First-principles data

Task: estimate the GGA-PBEsol result for MgHfF6 (space group Fm-3m, cubic) (remark: doubtful: two programs disagree under PBEsol).
Answer: ΔHf -3.71 eV/atom